DFT results

- LaPdIn (P31m), neutral Pd vacancy (next to 6 In and 3 La), 27-atom cell: DFT-r2SCAN avg. 1NN radial relaxation around the defect (+ outward, − inward) -0.032 Å, maximum change in position of a host atom 0.072 Å